Calculated properties

Compound  Case  Theory  Remark  Result
a-InGaZnO (In:Ga:Zn = 3:2:1)  Zn atom (neighbours O at 1.94, 1.99, 2.08 and 2.17 Å; H at 1.85 Å; nearest metal In at 3.08 Å; 1.85 Å from the defect) at interstitial H (charge -1; as H on metal; nearest metals Zn at 1.8 Å, In at 1.9 Å, Ga at 2.6 Å, Ga at 3.0 Å and In at 3.0 Å)  LAK ΔSCF on r2SCAN geometries  not checked against measurements; a learned potential made the glass; usually not the lowest form at this charge; without the cell's charged background, about 0.2 eV higher per unit of positive charge  core-electron binding energy shift ΔCEBE of Zn 2p from the Zn mean in the defect-free film -0.16 eV
a-InGaZnO (In:Ga:Zn = 1:1:2)  nearest metal to an H on metal at an O vacancy holding two H (charge 0)  r2SCAN ΔSCF  not checked against measurements; a learned potential made the glass; some sites include a lasting rearrangement of the glass  Zn 2p BE shift vs. the defect-free film's Zn mean (highest of 7 sites occupied by Zn) 0.48 eV; Zn 2p XPS BE shift variability between sites where the probed atom is Zn (1 SD, n = 7) 0.35 eV
a-InZnO (In:Zn = 1:5)  Zn atom (neighbours O at 1.90, 1.94 and 2.01 Å; H at 1.80 Å; nearest metal Zn at 2.83 Å; 1.8 Å from the defect) at an O vacancy holding one H (charge +1; as H on metal; the missing O was bonded to 1 In and 3 Zn; nearest metals In at 2.0 Å, Zn at 2.1 Å, Zn at 2.3 Å, Zn at 3.1 Å and Zn at 3.2 Å)  HSE06 ΔSCF on r2SCAN geometries  not checked against measurements; a learned potential made the glass; without the cell's charged background, about 0.2 eV higher per unit of positive charge  core-electron binding energy shift ΔCEBE of Zn 2p from the Zn mean in the defect-free film 0.47 eV
a-GaZnO (Ga:Zn = 1:2)  Zn atom (with a share of the trapped electrons; neighbours O at 1.89 and 1.99 Å; nearest metal Zn at 2.41 Å; 4.13 Å from the defect) at interstitial H (charge -1; as a hydroxyl; nearest metals Ga at 2.4 Å, Ga at 2.6 Å, Zn at 2.6 Å, Zn at 2.8 Å and Zn at 3.0 Å)  HSE06 ΔSCF on r2SCAN geometries  not checked against measurements; a learned potential made the glass; metals trap two of the electrons, and in HSE06 such forms are almost never as stable as charge +1; without the cell's charged background, about 0.2 eV higher per unit of positive charge  core-electron binding energy shift ΔCEBE of Zn 2p from the Zn mean in the defect-free film 0.22 eV
a-InGaZnO (In:Ga:Zn = 2:1:3)  Zn atom (neighbours O at 1.93, 2.02 and 2.05 Å; H at 1.59 Å; nearest metal In at 2.82 Å; 1.59 Å from the defect) at an O vacancy holding two H (charge 0; as two H on metals; the missing O was bonded to 1 Ga and 3 Zn; nearest metals Zn at 1.9 Å, Zn at 2.0 Å, Zn at 2.5 Å, Ga at 3.2 Å and Zn at 3.3 Å)  r2SCAN ΔSCF  not checked against measurements; a learned potential made the glass  core-electron binding energy shift ΔCEBE of Zn 2p from the Zn mean in the defect-free film -0.04 eV
amorphous InGa3Zn2O8 capped with amorphous Al2O3  Zn atom (bonded to 4 O at 1.89 to 2.10 Å; 1.3 Å from the defect's centre; 2.1 Å into the amorphous InGa3Zn2O8 from the interface) at a Ga vacancy with added H (charge -2; 1.6 Å into the amorphous InGa3Zn2O8 from the interface) in a stack  PBEsol ΔSCF on HSE06 geometries  atoms' shifts narrowly missed their lab check; one small model of the interface; includes a wider rearrangement of the stack; atoms move off their sites  ΔEB(Zn 2p) referenced to the average line position inside the a-InGa3Zn2O8 layer without the defect -0.72 eV; initial-state component of the Zn 2p binding-energy shift, referenced to the average peak position inside the pristine a-InGa3Zn2O8 -0.89 eV; final-state term in ΔEB(Zn 2p), taking the interior mean of the defect-free amorphous InGa3Zn2O8 as zero 0.17 eV
a-InZnO (In:Zn = 1:2)  Zn atom (neighbours O at 1.98, 1.99, 2.17 and 2.20 Å; H at 1.67 Å; nearest metal Zn at 2.92 Å; 1.67 Å from the defect) at interstitial H (charge -1; as H on metal; nearest metals Zn at 1.7 Å, Zn at 2.0 Å, In at 2.0 Å, In at 2.8 Å and Zn at 3.3 Å)  r2SCAN ΔSCF  not checked against measurements; a learned potential made the glass; it may ionize in a larger cell; usually not the lowest form at this charge; without the cell's charged background, about 0.2 eV higher per unit of positive charge  core-electron binding energy shift ΔCEBE of Zn 2p from the Zn mean in the defect-free film -0.24 eV
a-InGaZnO (In:Ga:Zn = 1:3:2)  Zn atom (neighbours O at 1.87, 1.89 and 1.90 Å; nearest metal Zn at 2.78 Å; 2.33 Å from the defect) at an O vacancy (charge +2; the missing O was bonded to 1 In, 1 Ga and 2 Zn; nearest metals Ga at 1.9 Å, Zn at 2.3 Å, Zn at 2.3 Å, In at 2.8 Å and Zn at 3.4 Å)  HSE06 ΔSCF on r2SCAN geometries  not checked against measurements; a learned potential made the glass; without the cell's charged background, about 0.2 eV higher per unit of positive charge  core-electron binding energy shift ΔCEBE of Zn 2p from the Zn mean in the defect-free film 0.70 eV
sphalerite zinc selenide  Ti_Zn center, charge +2, atom: Zn with 4 Se at 2.42 to 2.58 Å, 4.1 Å from the defect  r2SCAN ΔSCF  such values missed their lab check, which had only other elements  ΔBE(Zn 2p) vs. defect-free bulk 0.73 eV; initial-state Zn 2p binding-energy shift with respect to the pristine crystal 0.76 eV; screening contribution to the Zn 2p binding-energy shift with respect to the pristine crystal -0.03 eV
a-InGaZnO (In:Ga:Zn = 1:3:6)  Zn atom (with a share of the trapped electrons; neighbours O at 2.00, 2.04 and 2.09 Å; nearest metal Ga at 2.37 Å; 5.36 Å from the defect) at an O vacancy holding one H (charge -1; as H on metal; the missing O was bonded to 2 Ga and 2 Zn; nearest metals Zn at 1.8 Å, Zn at 2.2 Å, Ga at 2.7 Å, Ga at 3.1 Å and Ga at 3.4 Å)  HSE06 ΔSCF on r2SCAN geometries  not checked against measurements; a learned potential made the glass; it may ionize in a larger cell; metals trap two of the electrons, and in HSE06 such forms are almost never as stable as charge +1; without the cell's charged background, about 0.2 eV higher per unit of positive charge  core-electron binding energy shift ΔCEBE of Zn 2p from the Zn mean in the defect-free film -0.18 eV
a-GaZnO (Ga:Zn = 1:5)  Zn atom (neighbours O at 1.89, 1.90 and 1.91 Å; nearest metal Ga at 2.88 Å; 2.32 Å from the defect) at an O vacancy (charge +2; the missing O was bonded to 1 Ga and 3 Zn; nearest metals Zn at 2.3 Å, Zn at 2.4 Å, Zn at 2.5 Å, Ga at 3.1 Å and Zn at 3.4 Å)  r2SCAN ΔSCF  not checked against measurements; a learned potential made the glass; includes a lasting rearrangement of the glass; without the cell's charged background, about 0.2 eV higher per unit of positive charge  core-electron binding energy shift ΔCEBE of Zn 2p from the Zn mean in the defect-free film 1.01 eV
amorphous InGaZn4O7 capped with amorphous HfO2  Zn atom (bonded to 4 O at 1.95 to 2.12 Å; 2.0 Å from the defect's centre; 1.5 Å into the amorphous InGaZn4O7 from the interface) at an O vacancy (charge 0; 0.6 Å into the amorphous InGaZn4O7 from the interface) in a stack  HSE06 ΔSCF  atoms' shifts narrowly missed their lab check; one small model of the interface  ΔEB(Zn 2p) referenced to the average line position inside the a-InGaZn4O7 layer without the defect -0.54 eV